| Crystal | System | Theory | Remark | 8 eV total electron ionisation (EI) cross-section [Å²] | 10 eV total electron ionisation (EI) cross-section [Å²] | 12 eV total electron ionisation (EI) cross-section [Å²] | 15 eV total electron ionisation (EI) cross-section [Å²] | 20 eV total electron ionisation (EI) cross-section [Å²] | 30 eV total electron ionisation (EI) cross-section [Å²] |
|---|---|---|---|---|---|---|---|---|---|
| gaseous Ga(NEt2)3 | name: tris(diethylamido)gallium | binary-encounter-Bethe (BEB) theory on G0W0 levels//ωB97X-D3(BJ) | not checked against measurements | 0.0952 | 1.12 | 2.41 | 7.04 | 17.4 | 32.3 |
| gaseous Zn(dmae) | name: (2-dimethylaminoethoxo)zinc | binary-encounter-Bethe (BEB) theory on G0W0 levels//ωB97X-D3(BJ) | not checked against measurements | 0.181 | 0.722 | 1.57 | 3.12 | 6.59 | 12.0 |
| gaseous Mo(cod)(CO) | name: carbonyl(1,5-cyclooctadiene)molybdenum | binary-encounter-Bethe (BEB) theory on G0W0 levels//ωB97X-D3(BJ) | not checked against measurements | 0.775 | 2.38 | 4.32 | 8.12 | 15.1 | 24.7 |
| gaseous W(CO)2(PH3) | name: dicarbonyl(phosphine)tungsten | binary-encounter-Bethe (BEB) theory on G0W0 levels//ωB97X-D3(BJ) | not checked against measurements | 0.522 | 1.96 | 3.25 | 5.48 | 9.66 | 15.0 |
| gaseous VH(OEt)3 | name: triethoxohydridovanadium | binary-encounter-Bethe (BEB) theory on Hartree-Fock orbitals with an ωB97M-V threshold | not checked against measurements | 0.0211 | 0.180 | 0.347 | 1.87 | 6.44 | 14.0 |
| gaseous ZrH2Cl | name: chlorodihydridozirconium | binary-encounter-Bethe (BEB) theory on G0W0 levels//ωB97X-D3(BJ) | not checked against measurements; a structure keeps a stray imaginary mode | 0.00674 | 0.249 | 0.774 | 2.53 | 5.04 | 7.81 |
| gaseous MoCpMe(CO)3 | name: tricarbonyl(cyclopentadienyl)(methyl)molybdenum | binary-encounter-Bethe (BEB) theory on G0W0 levels//ωB97X-D3(BJ) | not checked against measurements | 0.0923 | 0.978 | 2.50 | 5.10 | 11.3 | 20.5 |
| gaseous LaH(iPr)2 | name: hydridodiisopropyllanthanum | binary-encounter-Bethe (BEB) theory on Hartree-Fock orbitals with an ωB97M-V threshold | not checked against measurements | 0.232 | 1.55 | 3.03 | 5.39 | 10.3 | 17.1 |
| gaseous V(NHMe)4 | name: tetrakis(methylamido)vanadium | binary-encounter-Bethe (BEB) theory on Hartree-Fock orbitals with an ωB97M-V threshold | not checked against measurements | 0.0481 | 0.355 | 1.37 | 3.37 | 8.42 | 16.0 |
| gaseous Co(MeCp)2 | name: bis(methylcyclopentadienyl)cobalt | binary-encounter-Bethe (BEB) theory on G0W0 levels//ωB97X-D3(BJ) | not checked against measurements | 0.334 | 1.52 | 3.03 | 6.53 | 13.6 | 24.1 |
| gaseous SiMe2(SMe) | name: (methanethiolato)dimethylsilicon | binary-encounter-Bethe (BEB) theory on G0W0 levels//ωB97X-D3(BJ) | not checked against measurements | 0.108 | 0.615 | 1.60 | 3.60 | 7.86 | 13.4 |
| gaseous In(MeCp)Me | name: methyl(methylcyclopentadienyl)indium | binary-encounter-Bethe (BEB) theory on G0W0 levels//ωB97X-D3(BJ) | not checked against measurements | 0.252 | 1.34 | 2.68 | 5.33 | 10.4 | 17.4 |
| gaseous Ni(CO)3(py) | name: tricarbonyl(pyridine)nickel | binary-encounter-Bethe (BEB) theory on G0W0 levels//ωB97X-D3(BJ) | not checked against measurements | 0.149 | 0.776 | 1.70 | 3.45 | 8.26 | 16.2 |